DFT results

With MACE-MPA-0 (machine-learned potential), we obtain for CuPt-ordered In2PAs in R3m a compression modulus of 60 GPa. Calculations on Cu₂InScO₄ in P3̄m1, #164 with r2SCAN (remark: without LO-TO splitting) yield an ω_max(Γ) of 737 cm⁻¹. Calculations on Sr₂HfTaO₆ in P4/mmm, #123 with r2SCAN yield a ΔEf of -3.3 eV/atom. With WC, we obtain for KLaSn₂O₆ in P4/mmm, #123 (remark: doubtful) a reciprocal of the direction-averaged inverse hole effective mass of 2.056 m_0. With PBEsol, we obtain for SiWO₅ in I4mm, #107 (P = 8 GPa) a calculated band gap of 1.7 eV. Calculations on ideal β-cristobalite GeO₂ (cell parameters taken from TiO₂) with HSEsol yield a calculated band gap of 2.6 eV. In experiments on unstrained GeO2 (amorphous), the optical gap is 5.63 eV. With LAK, we obtain for SnGe₃Te₄ in Pm, #6 (remark: doubtful: it includes the strain energy of another functional's geometry) a ΔEf of 0.1 eV/atom. With SevenNet-l3i5 (machine-learned potential), we obtain for MnCoPd₃Pt₃ in P4̄m2, #115 an elastic tensor component C44 of 102.1 GPa, a polycrystalline Poisson's ratio ν (Hill average) of 0.326, an aggregate compressional wave velocity VP of 4.558 km s⁻¹, a speed of sound (shear waves, polycrystal) of 2.314 km s⁻¹ and a ΘD (elastic) of 313.0 K.